{"formula": "trigonal WMoN2 (tungsten molybdenum nitride)", "sg": "#156", "case": "oxygen-for-nitrogen substitution (O(N)) (site 4 of 4), 1-in-16 replacement", "xc": "DFT-LDA", "density of states within about 0.4 eV of the Fermi energy [states/eV per atom]": 0.412}
{"formula": "cubic Cu4SnN4 (copper tin nitride)", "sg": "#215", "xc": "DFT (PBE)", "density of states within about 0.4 eV of the Fermi energy [states/eV per atom]": 0.741, "Voigt–Reuss–Hill shear modulus [GPa]": 49.63, "Young's modulus (Voigt–Reuss–Hill average) [GPa]": 132.8, "elastic constant C11 [GPa]": 209.7, "elastic constant C12 [GPa]": 99.99, "elastic constant C44 [GPa]": 46.44}
{"formula": "auricupride (AuCu3)", "xc": "DFT (PBE)", "density of states within about 0.4 eV of the Fermi energy [states/eV per atom]": 0.298}
{"formula": "trigonal Sn3Hf3S6Te4Se2", "sg": "#143", "xc": "PBE+D3(BJ)", "density of states within about 0.4 eV of the Fermi energy [states/eV per atom]": 0.192, "SnHfS2Se2–SnHfS2Te2 mixing energy (P3m1 endmembers as reference) [meV atom⁻¹]": 3.947}
{"formula": "cubic MgAg2Cd intermetallic", "sg": "#225", "case": "neutral antisite cadmium on the silver sublattice (Cd(Ag)), supercell of 32 atoms", "xc": "DFT (r2SCAN)", "density of states within about 0.4 eV of the Fermi energy [states/eV per atom]": 0.257}
{"formula": "orthorhombic TaNb3AsP3", "sg": "#25", "case": "neutral missing niobium atom (v(Nb)) (next to 4 As and 2 P), supercell of 32 atoms", "xc": "DFT (PBE)", "density of states within about 0.4 eV of the Fermi energy [states/eV per atom]": 0.428}
{"formula": "TiWAl6", "sg": "C2/m", "xc": "SCAN", "density of states within about 0.4 eV of the Fermi energy [states/eV per atom]": 0.255}
{"formula": "orthorhombic HfTiN2 (hafnium titanium nitride)", "sg": "#59", "case": "lead-for-titanium substitution (Pb(Ti)), 1-in-8 replacement", "xc": "DFT (r2SCAN)", "density of states within about 0.4 eV of the Fermi energy [states/eV per atom]": 0.325}